Calculated properties

formula; symmetry; theory; remark; E_mix (ref. In3GaP3As and Al3GaP3As, both Cm) [meV atom⁻¹]
ordered Al0.5In0.25Ga0.25P0.75As0.25; Cm; HSE06+D3(BJ); doubtful: it includes the strain energy of another functional's geometry; 9.099